Computed values

AuBa2Sr (space group Amm2, no. 38) / MACE-MPA-0 (machine-learned potential) (remark: without LO-TO splitting) / highest Γ-point phonon frequency 89 cm-1
F6Ga2Pd (space group Fm-3m, no. 225) / GGA-PBEsol (remark: without LO-TO splitting) / highest Γ-point phonon frequency 593 cm-1